[PBEsol] Mn₂Zr₂CSi₂ (I4/mmm): density of states within about 0.2 eV of the Fermi level = 0.628 states/eV per atom, spin polarisation near the Fermi level = -17.14 %, largest spin moment on one atom = 0.849 μB, magnetocrystalline anisotropy (positive for an easy axis) = -0.002 meV/atom, magnetocrystalline anisotropy per volume (positive for an easy axis) = -0.020 MJ/m³, orbital moment of the most magnetic element = 0.007 μB